1. SiO2 on Si(001) under 1.5% biaxial compression, Si atom (bonded to 4 O at 1.60 to 1.62 Å; bonded to the added O; 0.3 Å into the Si from the interface) at interstitial O (charge 0; 0.1 Å into the Si from the interface) in a stack: HSE06 ΔSCF (remark: atoms' shifts narrowly missed their lab check; one small model of the interface; the frozen core made Si's shifts 12% too large in test molecules) Si 2p binding energy shift with respect to the same atom without the defect 0.94 eV
2. 4H-SiC slab with SiO2-covered polar surfaces, Si atom (bonded to 3 C at 1.85 to 1.88 Å; 2.0 Å from the defect's centre; 3.2 Å into the 4H-SiC from the interface at the Si face (0001) of 4H-SiC) at a C vacancy (charge +2; 3.8 Å into the 4H-SiC from the interface at the Si face (0001) of 4H-SiC) in a stack: HSE06 ΔSCF (remark: atoms' shifts narrowly missed their lab check; one small model of the interface; the frozen core made Si's shifts 12% too large in test molecules) Si 2p XPS chemical shift from the mean binding energy in the defect-free 4H-SiC interior 1.17 eV